Computed values

crystal  symmetry  case  theory  remark  formation energy from the elements [eV atom⁻¹]  experiment
MoReS<sub>3</sub>Se  Pm, #6  -  PET-OMat-S (machine-learned potential)  doubtful: it includes the strain energy of another functional's geometry  -0.55  -
pyrite-type HAlO<sub>2</sub>  -  -  DFT-PBEsol  -  -2.25  HAlO2 (boehmite, Cmcm): formation enthalpy -1000 kJ/mol (298 K)
Ba<sub>5</sub>SrPbSnO<sub>2</sub>  P4/mmm, #123  -  DFT-PBE  doubtful: it includes the strain energy of another functional's geometry  -1.36  -
Sn<sub>2</sub>SeS<sub>3</sub>  P-3m1, #164  -  r²SCAN+D3(BJ)  -  -0.56  -
Sc2InAl2N5  Imm2  -  DFT-PBEsol  -  -1.25  -
Cd<sub>2</sub>ZnHgSSe<sub>3</sub>  Pm, #6  -  MACE-MPA-0 (machine-learned potential)  -  -0.55  -
GeBiSbTe4  R3m  -  rev-vdW-DF2  -  -0.14  -
Cs<sub>5</sub>RbCl<sub>6</sub>  P-3m1, #164  -  DFT-r2SCAN  doubtful: it includes the strain energy of another functional's geometry  -2.24  -
B20 PtAl  P213  -  DFT-r2SCAN  doubtful: it includes the strain energy of another functional's geometry  -1.09  formation enthalpy -47.95 kcal/mol, or -1.04 eV/atom (298 K)
Pb3SiGe2Sn2  Fmm2  -  PET-OMAD-S (machine-learned potential)  -  0.22  -
LaRh<sub>2</sub>As<sub>2</sub>  P4/nmm, #129  -  WC  doubtful: it includes the strain energy of another functional's geometry  -0.95  -
Ca<sub>2</sub>CuO<sub>3</sub>  Immm, #71  -  r²SCAN+D3(BJ)  doubtful: it includes the strain energy of another functional's geometry  -2.48  -
tetragonal SrZrO3  I4/mcm  -  DFT-PBEsol  -  -3.41  SrZrO3 (Pnma): formation enthalpy -1767.3 kJ/mol (298 K)
Pd<sub>2</sub>GeSi  Pmc2<sub>1</sub>, #26  -  RPBE  -  -0.40  -
Na<sub>2</sub>Mg<sub>2</sub>SbAs  Pmma, #51  -  DFT-r2SCAN  doubtful: it includes the strain energy of another functional's geometry  -0.72  -
La<sub>2</sub>Pd<sub>4</sub>Ga<sub>3</sub>Al<sub>3</sub>  P6/mmm, #191  -  DFT-PBEsol  -  -0.82  -
ScAlN<sub>2</sub>  Pmm2, #25  -  DFT-r2SCAN  -  -1.73  -
SnGe<sub>2</sub>N<sub>4</sub>  P2<sub>1</sub>/m, #11  -  PET-MAD-S 1.6+D3(BJ) (machine-learned potential)  -  -0.07  -
PdZrWS<sub>6</sub>  Cm, #8  two-dimensional structure, 1-layer  PET-MAD-S 1.6 (machine-learned potential)  doubtful: it includes the strain energy of another functional's geometry  -0.89  -
In₄S₂SeTe  Cm, no. 8  nanosheet, 1 layer  PET-OMAD-S+D3(BJ) (machine-learned potential)  -  -0.34  -
SnGeSi2O8  P1  -  DFT-r2SCAN  doubtful: it includes the strain energy of another functional's geometry  -2.25  -
Ga<sub>4</sub>AlP<sub>5</sub>  Imm2, #44  -  PET-OMat-S (machine-learned potential)  -  -0.46  -
TaNbN<sub>2</sub>  Pmm2, #25  -  DFT-r2SCAN  -  -1.37  -
orthorhombic perovskite MgGeO<sub>3</sub>  -  -  DFT-r2SCAN  -  -2.30  MgGeO3 (phase not stated): formation enthalpy -1208.3 kJ/mol (298 K)